Experimentally, KAuF4 (KBrF4 type, I4/mcm) has a density of 5.07 g/cm³ (powder, X-ray density). With PBE, we obtain for KAuF₄ (potassium tetrafluoroaurate(III)) in I4₁/a a mass density of 4.79 g/cm³, a decomposition energy (negative if stable) of 45 meV per atom and a cohesive energy per atom of 3.19 eV per atom.
With r2SCAN+rVV10, we obtain for Cr₂BrCl₅ in Cm a mass density of 3.27 g/cm³, a decomposition energy (negative if stable) of 2 meV per atom and a cohesive energy per atom of 3.45 eV per atom.
Calculations on PaB12 in Fm-3m with r2SCAN yield a mass density of 5.69 g/cm³, a decomposition energy (negative if stable) of -58 meV per atom, a cohesive energy per atom of 6.51 eV per atom and a DOS at the Fermi level of 0.28 per eV per atom.
With r2SCAN+U, we obtain for MnFr₄O₄F in P2₁/m a mass density of 5.89 g/cm³ and a decomposition energy (negative if stable) of 42 meV per atom.